{"formula": "C11H9F2N5OS", "sg": "P-1", "xc": "DFT-r2SCAN", "r2SCAN band gap without spin-orbit coupling [eV]": 1.83}